{"compound": "wurtzite AlN", "space_group": "P63mc", "system": "Cd on Al's site, charge +1, spin 1, about C1 symmetry, nucleus: Cd with 4 N at 2.08 to 2.23 Å, part of the defect, 2.2 Å from the atom with the most spin", "method": "HSE", "remark": "the isotropic part lacks core polarization", "isotropic ¹¹¹Cd hyperfine coupling a [MHz]": 523, "axial ¹¹¹Cd hyperfine coupling b (A∥ = a + 2b) [MHz]": 26.0}
{"compound": "wurtzite GaN", "space_group": "P63mc", "system": "Cd on Ga's site next to Ge on Ga's site, charge +1, spin 1/2, about C1 symmetry, nucleus: Cd with 4 N at 2.13 to 2.27 Å, part of the defect, 2.27 Å from the atom with the most spin", "method": "DD-PBE0 on HSE06 geometries", "remark": "the isotropic part lacks core polarization", "isotropic ¹¹¹Cd hyperfine coupling a [MHz]": 388, "axial ¹¹¹Cd hyperfine coupling b (A∥ = a + 2b) [MHz]": -44.5}
{"compound": "beta-Si3N4", "space_group": "P63/m", "system": "Cd on Si's site, charge 0, spin 1, about Cs symmetry, nucleus: Cd with 4 N at 2.03 to 2.13 Å, part of the defect, 2.1 Å from the atom with the most spin", "method": "HSE", "remark": "the isotropic part lacks core polarization", "isotropic ¹¹¹Cd hyperfine coupling a [MHz]": 129, "axial ¹¹¹Cd hyperfine coupling b (A∥ = a + 2b) [MHz]": -7.08}